{"formula": "pristine W(110)", "case": "surface W atom (bonded to H and 10 W, and to C and Al of the adsorbate; 0.1 Å above the adsorbate-free surface's top heavy atom) beside reacted AlMe3 (split into CH3Al (on W) and 2 × CH3 (on W)), adsorbed at a surface density of 0.88 × 10¹⁴ per cm²", "xc": "r2SCAN on r2SCAN+rVV10 geometries", "remark": "other products may be lower", "ground-state Bader charge of W [e]": 0.13, "Bader charge of W with the core hole (hole charge included) [e]": -0.47}